Simulation summary

Task: estimate the PBEsol on HSE06 geometries result for an interstitial hydrogen atom complexed with a substitutional yttrium impurity at the hafnium site (H_i–Y_Hf) in polar orthorhombic HfO2 in Pca21 (charge +1, spin 1/2, about C1 symmetry, nucleus: O with 3 Hf at 2.06 to 2.31 Å and 1 O at 2.36 Å, 2.36 Å from the atom with the most spin) (remark: the electron may be partly the host's own).
Answer: isotropic ¹⁷O hyperfine coupling a -24.4 MHz, axial ¹⁷O hyperfine coupling b (A∥ = a + 2b) -45.6 MHz, quadrupole coupling eQVzz/h of ¹⁷O -4.19 MHz and net spin on the atom (in its Voronoi cell) 0.295 electrons

Q: What does r2SCAN on HSE06 geometries give for a native oxygen interstitial complexed with a substitutional yttrium impurity at the aluminum site (O_i–Y_Al) in α-Al2O3 in R-3c (charge -1, spin 1/2, about C1 symmetry, nucleus: O with 2 Al at 1.85 Å, 1 O at 1.86 Å and 1 Y at 2.18 Å, part of the defect, 1.86 Å from the atom with the most spin) (remark: this charge is never the stable one; in a test radical the isotropic part was over 25% off the all-electron value)?
A: The isotropic ¹⁷O hyperfine coupling a is -122 MHz and the axial ¹⁷O hyperfine coupling b (A∥ = a + 2b) is -75.3 MHz.

Q: What does DD-PBE0 on HSE06 geometries give for a substitutional hafnium impurity at the zirconium site complexed with a substitutional aluminum impurity at the zirconium site (Hf_Zr–Al_Zr) in m-ZrO2 (charge 0, spin 1/2, about C1 symmetry, nucleus: O with 1 Al at 2.11 Å and 2 Zr at 2.32 to 2.33 Å, with the most spin) (remark: a lower, rearranged state exists)?
A: The isotropic ¹⁷O hyperfine coupling a is -45.5 MHz, the axial ¹⁷O hyperfine coupling b (A∥ = a + 2b) is -127 MHz, the quadrupole coupling eQVzz/h of ¹⁷O is -14.4 MHz and the net spin on the atom (in its Voronoi cell) is 0.874 electrons.